Pt2Cu5 (space group C2/m), (31-1) face | the study of adsorption in the RPA (on RPBE's orbitals and structures) | RPA energy of atop CO relative to its most stable non-atop site -0.29 eV | energy of on-top H relative to its most favourable other adsorption site in the random phase approximation 0.07 eV
SrO2 (space group Immm), Rb substituting for Sr | r2SCAN, against HSE06's band edges | depth of the deepest CTL from the closest band edge 1.62 eV | dopant acceptor ionization energy EA − EV 1.62 eV
RbHf4Ta2N9 (space group Cmmm), (010) face | DFT-r2SCAN | γ_surf 0.72 J m-2
Mn3N (space group Cmcm), (010) face | DFT-r2SCAN | electron work function 3.79 eV